Calculated properties

Formula & Symmetry & System & Theory & Remark & Result \\
\hline
surface reaction CH$_3$CH$_2$OH(ads) + F(ads) → CH$_3$CH$_2$O(ads) + HF(ads) on Ru(0001) & - & - & harmonic transition-state theory on RPBE//rev-vdW-DF2 & - & lg(k$_{rev}$/s⁻¹) at 300 °C, site-normalised, unit coverages 11.1 \\
the gas-phase dissociative ionization e⁻ + AlF3(NHMe2) → AlF3 + HNMe2⁺ + 2 e⁻ & - & - & CCSD(T)//ωB97X-D3(BJ) & not checked against measurements & thermochemical reaction threshold ΔE(0 K) 10.23 eV \\
interstitial H in amorphous Ga2O3 & - & charge 0, with H bonded to Ga at 1.75 Å, and 2.03 Å from the nearest O & r²SCAN & a learned potential made the glass & net charge on H by Bader partitioning -0.13 e \\
Ta$_2$LaLi$_2$O$_7$ & I4/mmm, no. 139 & cell and coordinates from the r²SCAN meta-GGA & PBEsol & - & G/A (ballistic) across (001) 0.0120 ×10¹⁵ S/m²; G/A (ballistic) across (100) 0.233 ×10¹⁵ S/m²; G/A (ballistic) across (110) 0.248 ×10¹⁵ S/m²; G/A (ballistic) across (101) 0.228 ×10¹⁵ S/m²; G/A (ballistic) across (111) 0.245 ×10¹⁵ S/m² \\
hydroxylated α-Al$_2$O$_3$(0001) surface with 15.3 bridging OH groups per nm² & - & C atom (in C2H5Al; bonded to 3 H and C) of the adsorbed product of the step O-H* + O-AlEt2* → (O)2AlEt* + C2H6 (earlier: AlEt3 monomer binds at O-H and loses Et as C2H6), at a coverage of 0.73/nm² & HSE06 ΔSCF on r2SCAN+rVV10 geometries & its lab check passed, but had no case like this; the product may have lower forms & C 1s binding energy (referenced to the vacuum level of the adsorbate-free surface, calibrated to one measured line) 289.29 eV \\
Rh–W pair (neutral atoms, isolated) & - & CM-frame energies, classical scattering off the repulsive wall of the lowest electronic state found & scalar-relativistic PBE0 & not checked against measurements & diffusion cross section at 100 eV 4.75 Å²; diffusion cross section at 300 eV 3.25 Å²; diffusion cross section at 1000 eV 1.95 Å²; diffusion cross section at 3000 eV 1.11 Å² \\
Si-I & - & Zr$_\text{i}$ center, minimum-energy configuration at every charge state & HSE06 & the spin is unsure & charge-state +1 relaxation volume, Fermi level pinned to the valence band edge 15.7 Å³; relaxation volume for q = +1, E$_F$ at the CBM 12.9 Å³; ∂E^f/∂ε$_{biax}$, (001) plane, tensile ε > 0, q = +1, E$_F$ = VBM -121 meV/%; formation energy change per unit tensile strain under [110] uniaxial stress, q = +1, E$_F$ at the valence band maximum -56 meV/% \\
hydroxylated rutile SnO2(110), with 4.7 terminal OH and 4.7 bridging OH per nm² & - & reaction O-H* + MoO2Cl2 → O-MoO2Cl* + HCl (first ligand exchange), 1.29 nm² cell & HSE06-D3(BJ)//r2SCAN+rVV10 & r2SCAN+rVV10 missed its lab check on barriers; sensitive to the slab's thickness & transition-state energy relative to the adsorbed state 0.85 eV; E$_{TS}$ relative to separated reactants -0.29 eV; reverse reaction barrier relative to the adsorbed product state 0.19 eV; overall kinetic barrier for reaction and desorption (largest cumulative climb between any state and a later one) 0.85 eV \\